Ti2CoNi9 [P4/mmm] was studied in r2SCAN, where its imaginary part of the dielectric constant due to interband transitions at 3 eV equals 20 and its imaginary part of the dielectric constant due to interband transitions at 5 eV equals 7.1. Within r2SCAN shifted to the HSE06 gap, Al3BC [P63/mmc] is found to have a calculated absorption onset relative to the band gap of 1.65 eV, an energy at which direct absorption first reaches 10 per micrometre of 2.75 eV, a direct absorption coefficient at 589 nm of 0.00 per μm and a theoretical maximum power conversion efficiency of a 0.5 μm thick solar cell from direct absorption of 3.3 %. Within r2SCAN, WNi6Al [P4/mmm] is found to have an average atomic basin volume of tungsten from Bader analysis of 13.2 Å^3, an average atomic basin volume of nickel from Bader analysis of 12.0 Å^3 and an average atomic basin volume of aluminum from Bader analysis of 5.5 Å^3. Al7Cu2EuY2 [R-3m] was studied in r2SCAN, where its magnetic moment per atom equals 0.00 μB per atom. Within r2SCAN, CuMn3S8Sn2 [R3m] is found to have a calculated band gap with SOC of 0.00 eV. Within r2SCAN, LaMg3Pd2 [P6/mmm] is found to have a N(EF) of 0.50 per eV per atom. C8H16Cl2S2Se [C2/c] was studied in r2SCAN+rVV10, where its average atomic basin volume of carbon from Bader analysis equals 8.9 Å^3, its average atomic basin volume of hydrogen from Bader analysis equals 6.1 Å^3, its average atomic basin volume of selenium from Bader analysis equals 24.3 Å^3, its average atomic basin volume of sulfur from Bader analysis equals 21.7 Å^3 and its average atomic basin volume of chlorine from Bader analysis equals 29.8 Å^3. Within r2SCAN, C16H14I2N2 [P21/c] is found to have an electronic band gap at the r2SCAN level without SOC of 3.11 eV. Within r2SCAN+U, Ac3CoO6 [Cmc21] is found to have a Co–O nearest-neighbor distance of 1.83 Å and an Ac–O nearest-neighbor distance of 2.42 Å. MnSe5SnSr2 [Cmc21] was studied in r2SCAN+rVV10, where its normalized first moment of the occupied Se 4p projected density of states about the VBM equals -2.06 eV. Within r2SCAN, IS8Si2Tb3 [C2/c] is found to have an electric field gradient (EFG) Vzz at silicon nuclei of -1.06 ×10²¹ V/m², a (Vxx − Vyy)/Vzz at the Si site of 0.25, an electric field gradient (EFG) Vzz at iodine nuclei of -23.9 ×10²¹ V/m², a (Vxx − Vyy)/Vzz at the I site of 0.16, a modulus of the iodine nuclear quadrupole coupling e²Qq/h of 398 MHz and a highest I NQR frequency of 119 MHz. Within r2SCAN, Ti2Ru3Sn [P4/mmm] is found to have an average Ti Bader charge of 1.48 e, an average Ru Bader charge of -1.17 e and an average Sn Bader charge of 0.55 e. Ba2InPd3 [R-3m] was studied in r2SCAN, where its calculated band-gap energy equals 0.00 eV. Within r2SCAN, As3Ir4La2Sc [P-4m2] is found to have a CIELAB lightness L* of 72, a CIELAB red-green coordinate a* of 4, a CIELAB b* of -5 and a CIELAB chroma of 6. Ca8Pd2Sn [C2/m] was studied in r2SCAN, where its σ_abs/V for a small spherical nanoparticle in water at λ = 400–700 nm equals 35 μm²/μm³ and its σ_abs/V for a small spherical nanoparticle in water at λ = 700–1350 nm equals 6.7 μm²/μm³. Within r2SCAN, Sr3Au9Ga2 [Immm] is found to have a σ_abs/V for a small spherical nanoparticle in water at λ = 400–700 nm of 26 μm²/μm³ and a σ_abs/V for a small spherical nanoparticle in water at λ = 700–1350 nm of 4.5 μm²/μm³.